Simulation summary

formula & space group & method & density ρ [g cm⁻³] & E$_{hull}$ (compound itself excluded from the hull) [meV/atom] & cohesive energy E$_{c}$ [eV per atom] & D(E$_{F}$) [per eV per atom] \\
\hline
Fe$_{4}$CoB$_{3}$ & Cmcm & r2SCAN meta-GGA & 7.30 & 34 & 5.47 & 0.42 \\